First-principles data

Calculations on α-SrSiO<sub>3</sub> (#15) with r²SCAN (on a learned potential's structures, which DFT didn't relax again where its forces were small, with any size correction from that potential's own relaxations) yield a 3D migration barrier of interstitial H of 1.319 eV.

With r²SCAN (on a learned potential's structures, which DFT didn't relax again where its forces were small, with any size correction from that potential's own relaxations), we obtain for Ga2Al2GeO8 (C2/m) a 3D migration barrier of interstitial H of 1.779 eV.

Calculations on Mg<sub>4</sub>Mo<sub>2</sub>O<sub>9</sub> (#15) with r²SCAN+U (on a learned potential's structures, which DFT didn't relax again where its forces were small, with any size correction from that potential's own relaxations) (remark: here with no correction for the supercell's size) yield a 3D migration barrier of interstitial H of 0.735 eV.

With r²SCAN (on a learned potential's structures, which DFT didn't relax again where its forces were small, with any size correction from that potential's own relaxations), we obtain for Ba<sub>2</sub>Sc<sub>2</sub>O<sub>5</sub> (#46) (ion: H, by: interstitial, directions: 3) (remark: here with no correction for the supercell's size) a 3D migration barrier of interstitial H of 1.178 eV.